Computed values

## cubic boron nitride, zinc replacing boron, ground-state configuration in each charge state
HSE results
remark: not checked against measurements
transition level above valence band (0/-1): 0.84 eV
pressure coefficient of the transition level's height above the valence band (0/-1): 2 meV/GPa
pressure coefficient of the transition level's depth below the conduction band (0/-1): 1 meV/GPa

## cubic cadmium monosulfide (F-43m), arsenic replacing cadmium
r2SCAN with HSE06 band edges + a hydrogenic model with r2SCAN's band mass results
transition level above valence band (+1/0): 2.08 eV
transition level below conduction band (+1/0): 0.03 eV